- Ge1 N2 O1 Si1 (Cc, monoclinic): LDA lattice constant a 9.107 Å, cell length b 5.624 Å, c-axis length 4.969 Å, density ρ 3.778 g/cm^3, mean nearest-neighbour (NN) spacing 1.695 Å, β (conventional cell) 90.80 deg
- ordered Ge0.5Si0.5O2 (C2221, orthorhombic): r²SCAN volume 14 Å^3/atom
- Co2 Fe1 Ni1 Pt4 (P-4m2, tetragonal): GGA-PBE lattice constant a 3.796 Å, c-axis length 7.538 Å, density ρ 15.48 g/cm^3, mean nearest-neighbour (NN) spacing 2.609 Å, average distance from Ni to its 12 nearest neighbors 2.622 Å, average distance from Co to its 12 nearest neighbors 2.679 Å
- Cl4 N4 Sn1 Ti1 Zr2 (Fmm2, orthorhombic), Zr_i⁰ defect, 36 atoms/cell: r2SCAN+rVV10 calculated maximum bandgap in the neighbourhood of the Fermi energy 0.795 eV, calculated gap between the highest occupied and lowest unoccupied levels 0.795 eV
- Co1 Ge1 Ni1 Si1 (Pmm2, orthorhombic): LDA electronic DOS in a window of about ±0.4 eV centered on the Fermi energy 0.539 states/eV per atom
- SnSi3Ge4 (P-43m): PET-MAD-S 1.6 (machine-learned potential) heat of formation 0.1 eV per atom
- Al1 Ga1 In2 Sb4(010) surface (Cm, monoclinic), 4.5 Å thick: PET-OMat-S (machine-learned potential) surface energy per unit area 0.3 J m-2
- S1 Sb1 Sc1 Te2 (R3m, rhombohedral), freestanding sheet, 1 layer thick: GGA-PBEsol (remark: doubtful) ionization potential 4.1 eV
- Nb1 P1(110) surface (I41md, tetragonal), 8.2 Å thick: GGA-PBEsol (remark: doubtful: it includes the strain energy of another functional's geometry) surface energy per unit area 2.5 J m-2
- B3 Ga1 P4 (P-43m, cubic), V_P⁰ defect, 32 atoms/cell: GGA-PBE average displacement of first-nearest-neighbor atoms away from the defect site -0.136 Å, displacement d_max of the most displaced host atom 1.053 Å
- Al1 Lu2 O6 Sc1 (R3, rhombohedral): GGA-PBEsol hole eff. mass (directional harmonic avg.) 1.804 m_e, VRH shear modulus G 81.76 GPa, Hill-averaged Young's modulus 212.8 GPa, elastic stiffness constant C11 323.0 GPa, elastic stiffness constant C12 155.2 GPa, elastic stiffness constant C13 115.0 GPa
- Se4 Sn1 Ti1 (P2/m, monoclinic), freestanding sheet, number of layers: 2: r²SCAN E_vac − EF 6.0 eV
- CdZnO2 (P3m1), neutral Cd vacancy, 36-atom cell, from the pure elements: PBEsol+D3(BJ) (remark: doubtful: it includes the strain energy of another functional's geometry) E_f 5.1 eV
- F4 In1 Na1(11-20) surface (R-3m, rhombohedral), 7.8 Å thick: HSE06@PBE electron affinity (EA) 3.7 eV
- TaC, (11-20) film, about 8 Å thick, with W for the outermost Ta: GGA-PBEsol E_vac − EF 4.7 eV
- Br1 C2 I1 La2, V_La⁰ defect (5-fold site) in a sheet, pure-element reservoirs, 24-atom supercell: GGA-PBEsol E_f 4.7 eV
- In1 N5 Sc2 Y2 (C2/m, monoclinic), Y_Sc⁰ defect, 30 atoms/cell: r²SCAN calculated maximum bandgap in the neighbourhood of the Fermi energy 1.109 eV, calculated gap between the highest occupied and lowest unoccupied levels 1.109 eV
- Li4TaNb3O12 (R3): r²SCAN heat of formation -2.9 eV per atom
- thortveitite-type In2Ge2O7(110) surface (C2/m, monoclinic), 16.0 Å thick: GGA-PBE calculated minimum direct band gap 1.637 eV; vs lab value: bulk In2Ge2O7 (C2/m): band gap = 4.43 eV
- Al2 H2 O3 S1, V_Al⁰ defect (4-fold site) in a sheet, 32 atoms/cell: PBE+D3(BJ) electron affinity (EA) 5.6 eV
- Al6P4SbAs (Cm): LAK (remark: doubtful: it includes the strain energy of another functional's geometry) excess enthalpy over a mechanical mixture of Imm2 Al3P2As and Imm2 Al3P2Sb 7.427 meV atom⁻¹
- Sc2Nb2AuAg (Cm): r²SCAN electronic DOS in a window of about ±0.2 eV centered on the Fermi energy 0.730 states/eV per atom
- PdNiSi2 (Pmn21), (100) surface, 6.8 Å film: GGA-PBE electronic DOS in a window of about ±0.2 eV centered on the Fermi energy 0.442 states/eV per atom
- Co3 Fe1 Ni3 Pd5 (P31m, trigonal): GGA-PBE electronic DOS in a window of about ±0.4 eV centered on the Fermi energy 1.141 states/eV per atom, degree of spin polarisation around EF -67.09 %, maximum atom-resolved spin moment 2.918 μB, excess enthalpy over a mechanical mixture of P-6m2 NiFe2Co and P-6m2 NiPd2Co -28.74 meV atom⁻¹